Calculated properties

Formula	Symmetry	System	Functional	Remark	Result
BN	F-43m	interstitial B, charge 0, spin 1/2, about C2v symmetry, nucleus: N with 4 B at 1.52 to 1.58 Å, 2.23 Å from the atom with the most spin, mean of 4 alike	r2SCAN on HSE06 geometries	in a test radical the isotropic part was over 25% off the all-electron value	isotropic hyperfine parameter A<sub>iso</sub> of ¹⁴N 9.23 MHz; nitrogen-14 anisotropic hyperfine parameter (A∥ − a)/2 1.22 MHz
bare non-crystalline Al<sub>2</sub>O<sub>3</sub>	-	surface Al atom (bonded to 3 O, and to O of the adsorbate; 0.2 Å below the adsorbate-free surface's top heavy atom) beside adsorbed atomic O, at a coverage of 0.90/nm²	r2SCAN+rVV10	one small patch, and a learned potential made the glass	shortest Al–O bond length 1.68 angstrom; maximum Al–O bond length 1.80 angstrom; substrate–adsorbate bond distance d(Al–O) 1.74 angstrom
isolated Bi atom on substrate-free 1H-MoSe<sub>2</sub> single layer with two side-by-side through-thickness Se divacancies	-	-	RPBE on r2SCAN+rVV10 geometries	not checked against measurements; leaving the opening costs more	permeation barrier across the sheet, referenced to the landing site 2.45 eV
(10-11) face of ruthenium with one carbon atom incorporated substitutionally in its first atomic layer	-	C displaced from the lattice site after relaxation	RPBE on rescaled rev-vdW-DF2 geometries	the same calculation in rev-vdW-DF2 missed its lab check on pure metals	substitution energy of C for Ru (C referenced to gas-phase CH<sub>4</sub> minus 2 H<sub>2</sub>, Ru to solid Ru) 2.19 eV; impurity segregation energy, E(this site) − E(same site type 4.4 Å deep) -2.46 eV
an adlayer of CH3CH(CH2)CH3 on Al-terminated γ-TiAl(110)	-	1.37 nm² cell	rev-vdW-DF2	not checked against measurements; the surface itself rearranges; at best metastable in rev-vdW-DF2; may be far too high, as forms that rebuild the surface were set aside	ΔE<sub>f</sub> per adsorbate at 6.6 nm^-2 vs. CH<sub>4</sub>(g) and H<sub>2</sub>(g), mean 3.45 eV
layer of atomic F on the Mo(110) surface	-	fluorine coverage 5.3 nm⁻²	RPBE on rescaled rev-vdW-DF2 geometries	the same calculation in rev-vdW-DF2 missed its lab check on pure metals	mean adsorption energy per F atom (F taken from gaseous HF minus ½ H2, negative if exothermic) -1.06 eV
Al(CH3CH(CH2)CH3)2Br adsorbed on Al/Sc-terminated Al3Sc(111)	-	-	detailed balance with unit sticking on r2SCAN+rVV10//rev-vdW-DF2	the same calculation in rev-vdW-DF2 missed its lab check on binding energies	log10 of the thermal desorption rate constant k<sub>des</sub> in s⁻¹ at 200 °C -1.8; log10 of the thermal desorption rate constant k<sub>des</sub> in s⁻¹ at 300 °C 1.8; log10 of the thermal desorption rate constant k<sub>des</sub> in s⁻¹ at 400 °C 4.3
one Ag-for-Al substitution 4.0 Å deep in Al<sub>3</sub>Ti(110) with Al termination	-	-	BEEF-vdW on rescaled rev-vdW-DF2 geometries	the same calculation in rev-vdW-DF2 missed its lab check on pure metals	energy to replace one aluminum atom with silver using the elemental solids as reservoirs 1.58 eV
S substituting for Ni at the coincidence interface of Si-terminated NiSi2(111) with Ti-terminated TiN(111)	-	areal solute density 1/0.88 nm⁻², commensurate 7:12 surface cells, θ = 10.9°, ε(TiN) = -2.8%, -2.8%	PBEsol	the same calculation in r2SCAN missed its lab check; an idealized interface, with no sites tried inside the TiN; the conductor would break within itself first	Rice-Wang strengthening energy per solute atom (positive = strengthening, negative = embrittling), solute remaining on the TiN surface -2.62 eV
amorphous In-Ga-Zn oxide (In:Ga:Zn = 1:3:2)	-	O atom (neighbours Ga at 1.90 Å (which has 3 O), Ga at 1.93 Å (4 O), Zn at 2.11 Å (4 O), Ga at 2.21 Å (5 O); 2.8 Å from the defect) at an O vacancy (charge +1; the missing O was bonded to 1 Ga and 3 Zn; nearest metals Zn at 1.4 Å, Ga at 1.6 Å, Ga at 3.2 Å, Zn at 3.2 Å and Ga at 3.6 Å)	r2SCAN	not checked against measurements; a learned potential made the glass; this form is never the stable one in HSE06	oxygen-17 isotropic hyperfine coupling (HFC) -36.1 MHz; ¹⁷O hyperfine tensor eigenvalue closest to zero -26.2 MHz; principal ¹⁷O HFCC (middle in magnitude) -26.4 MHz; principal ¹⁷O HFCC (largest in magnitude) -55.6 MHz
rutile germanium dioxide	P4<sub>2</sub>/mnm	fluorine dopant on an oxygen site (F<sub>O</sub>), charge +1, atom: O with 3 Ge at 1.86 to 1.95 Å and 1 F at 2.40 Å, 2.4 Å from the defect	HSE06 ΔSCF on r2SCAN geometries	such values missed their lab check	binding-energy shift of the O 1s photoemission peak from its position in the defect-free material 0.72 eV
monoclinic IGZO	P2/m	indium vacancy (V<sub>In</sub>), Ga and Zn ordered in rows, charge -1, spin 1, on the In site with 6 O at a mean 2.19 Å, about C2h symmetry, nucleus: Zn with 5 O at 1.96 to 2.21 Å, 2.02 Å from the atom with the most spin, mean of 2 alike	r2SCAN on HSE06 geometries	this charge is never the stable one; the isotropic part lacks core polarization	⁶⁷Zn isotropic hyperfine interaction A<sub>iso</sub> -12.8 MHz; ⁶⁷Zn anisotropic hyperfine constant b (A∥ = a + 2b) 1.94 MHz
gaseous AlMe(OH)2	-	name: dihydroxo(methyl)aluminium	ωB97M-V//ωB97X-D3(BJ)	not checked against measurements	ionization energy without geometry relaxation 10.96 eV; adiabatic IE 9.75 eV
Pb-substituted rutile TiO<sub>2</sub> (8-f.u. supercell, 1 Pb_Ti, 1 oxygen vacancy)	-	lowest-energy configuration found, relaxed to zero stress, space group Cm	HSE06 on r2SCAN+rVV10 geometries	not checked against measurements; the rutile cell is partly reconstructed	calculated VBM–CBM gap 3.57 eV
SiH2(NEt2)2 adsorbed on Si(100)-(2×1), with one H on each dimer atom	-	undissociated, 0.42 molecules/nm²	ωB97M-V//r2SCAN+rVV10	not checked against measurements	adsorption energy, defined as E(adsorbate/surface) − E(surface) − E(free adsorbate) -0.75 eV
Al adatom on the Al-terminated (100) surface of CsCl-type OsAl	-	bulk-truncated surface, most stable termination	RPBE	the same calculation in r2SCAN missed its lab check on pure metals' adatoms; uses lower magnetic states in which it wasn't relaxed	migration energy barrier 0.41 eV; effective diffusion barrier, formation energy plus migration barrier, stoichiometric crystal at 300 °C 1.68 eV
a-InGaZnO (In:Ga:Zn = 1:1:2)	-	O atom (bonded to 2 In and 1 Ga; 3.17 Å from the defect) at an O vacancy holding one H (charge +1; as H on metal; the missing O was bonded to 1 In, 1 Ga and 2 Zn; nearest metals Zn at 1.9 Å, Zn at 1.9 Å, In at 2.3 Å, Ga at 2.9 Å and Ga at 3.6 Å)	r2SCAN	such values missed their lab check; a learned potential made the glass	electric quadrupole coupling constant C_Q of the O-17 nucleus 4.74 MHz; electric field gradient asymmetry parameter 0.41
3C-SiC	F-43m	N migration by the interstitial mechanism, path: the lowest for long-range travel, charge 0	r2SCAN	a rival form or path lies close; not checked against measurements	volume of migration, defined as +∂E<sub>m</sub>/∂p -3.0 Å^3; minimum ∂E<sub>m</sub>/∂ε<sub>biax</sub> over orientations, (001) plane, tensile strain positive -70 meV/%; biaxial strain sensitivity of the activation energy for migration, (001) plane, tension positive, signed maximum over orientations 313 meV/%; minimum strain derivative of the migration barrier over orientations, uniaxial stress along [110] (tensile strain positive) -46 meV/%; largest (most positive) strain coefficient of the migration energy among orientations, under uniaxial tension along [110] 242 meV/%
cubic copper	Fm-3m	cleavage fracture on a (111) plane decorated with Pb_Cu substitutional defects, 4.52 Pb atoms/nm² (1 per 4 primitive surface cells), charge-neutral supercell, cleaved between atomic layers 2.06 Å apart	r2SCAN	not checked against measurements	ideal work of separation to form two relaxed surfaces 1.261 J/m2
reaction ZrI4* + Si* → ZrI3* + SiI* on Si-terminated ZrSi2(021) (axes c < a < b)	-	-	harmonic transition-state theory on RPBE//rev-vdW-DF2	-	log10 of the site-normalized forward rate constant in s⁻¹ at unit coverages, 200 °C 4.6; log10 of the site-normalized forward rate constant in s⁻¹ at unit coverages, 300 °C 5.9; log10 of the site-normalized forward rate constant in s⁻¹ at unit coverages, 400 °C 6.9; log10(k<sub>rev</sub>/s⁻¹) at 300 °C, per site at unit coverages 3.0
Ta single atom + V_S(top) + V_S(bottom), same column, in free-standing 1H-MoS<sub>2</sub> monolayer	-	at the first-order saddle point of the penetration path	r2SCAN+rVV10	-	distance from the sheet's mid-plane 0.00 angstrom; net Bader charge of Ta 0.84 e; m<sub>Hirshfeld</sub>(Ta) 0.42 μB; net magnetic moment (spin) 1 μB; shortest tantalum–molybdenum distance 2.36 angstrom; shortest tantalum–sulfur distance 2.62 angstrom
gaseous Rh(C5Me5)(C2H4)	-	name: (ethylene)(pentamethylcyclopentadienyl)rhodium	ωB97M-V//ωB97X-D3(BJ)	-	energy change on structural relaxation of the cation after vertical ionization -0.41 eV; energy change on structural relaxation of the anion after vertical electron attachment -0.36 eV
Ru(chd)(CO)3 adsorbed on Ru/Si-terminated CsCl-type RuSi(110) precovered with 12.9 Si per nm²	-	1.7 nm² cell, chd: 1,3-cyclohexadiene	r2SCAN+rVV10//rev-vdW-DF2	the same calculation in rev-vdW-DF2 missed its lab check on clean surfaces	energy of adsorption (negative = exothermic) -0.77 eV; ΔΔE_ads vs. clean surface (positive = weaker binding) -0.02 eV
the gas-phase dissociative ionization e⁻ + BMe2(SMe) → BMe2⁺ + SMe + 2 e⁻	-	-	CCSD(T)//ωB97X-D3(BJ)	not checked against measurements	thermochemical threshold E<sub>th</sub>(0 K) 10.65 eV